Calculated properties

We ran DFT (PBEsol) on the band of the bend of SiH bonded to three Si (8 modes per cell) at the reacting site after the step Si-H* + MoO2Cl2 → Si-MoO2Cl* + HCl on Si(110) slab with a single H atom adsorbed on every top-layer atom (1.3 nm² supercell) (remark: the product may have lower forms) and found that its intensity-weighted centroid of the harmonic frequencies is 591 cm^-1.
When the band of the bend of OH bonded to Si (the lower in wavenumber of 2 such; one mode per cell) at the reacting site after the step O-H* + SiH3(NiPr2) → O-SiH3* + HNiPr2 on (101)-oriented alpha-cristobalite SiO2 with 4.9 Q3 Si-OH surface sites per nm² (1.6 nm² supercell) is calculated with rev-vdW-DF2 (remark: such values missed their lab check in r2SCAN+rVV10; the product may have lower forms; less sure, as it couples to atoms that were held), the harmonic frequency is 856 cm^-1.
We ran DFT (PBEsol) on the band of the N-H stretch of weakly hydrogen-bonded NH bonded to two Si (one mode per cell) at the reacting site before the step N-H* + Hf(NEtMe)4 → N-Hf(NEtMe)3* + HNEtMe on β-Si3N4(0001) surface terminated with 6.0 NH2 and 6.0 NH per nm² (1.5 nm² supercell) (remark: such values missed their lab check in r2SCAN+rVV10) and found that its harmonic frequency is 3162 cm^-1.